First-principles data

An interstitial hydrogen atom in Gd2S3-type Y2O3 was studied in r2SCAN, against HSE06's band edges, where its defect's donor level, below the conduction-band bottom equals 0.99 eV, its defect's acceptor level, above the valence-band top equals 3.29 eV, its defect's deepest level, from the nearer band edge equals 0.99 eV and its formation energy of interstitial H⁺ at the valence-band top, from H2 gas equals -1.73 eV.
Within HSE06, a neutral oxygen vacancy in AgGaO2 (Pna21) (O-rich) is found to have a defect formation energy of 3.07 eV.
Within r2SCAN+rVV10, NaCdSbS3 (C2/c) is found to have a bulk modulus of 29 GPa.
Within r2SCAN+U ΔSCF, scaled to measurement, NaGdO2 (I41/amd) is found to have an estimated energy of Ce³⁺'s lowest 4f-5d absorption of 2.99 eV.
Th2Au2In (P4/mbm) was studied in r2SCAN, where its volume equals 25.7 Å³/atom.
Hf4MoN4 (I4/m) was studied in r2SCAN+rVV10, where its shear modulus equals 159 GPa and its Young's modulus equals 397 GPa.
Ba11Sr4AgO16(100) (I4/mmm) was studied in r2SCAN, where its surface energy equals 0.41 J/m2.
UTaC2(10-14) (R-3m) was studied in PBEsol, where its surface energy equals 2.03 J/m2.
BaLa2ZnO5 (I4/mcm) was studied in r2SCAN, where its density equals 6.74 g/cm³, its energy above competing phases equals -18 meV/atom and its cohesive energy equals 5.91 eV/atom.
Within r2SCAN+rVV10, In2SnBi (P4mm) is found to have a computed band gap of 0.00 eV.
Within r2SCAN, Y5HfN4 (C2/m) is found to have a net moment of 0.00 μB/atom.
MgZn4S5 (I-4) was studied in the study of doping limits (r2SCAN, against HSE06's band edges), where its p-type doping limit above the valence-band top equals -0.14 eV, its n-type doping limit below the conduction-band bottom equals 0.18 eV and its higher doping limit equals 0.18 eV.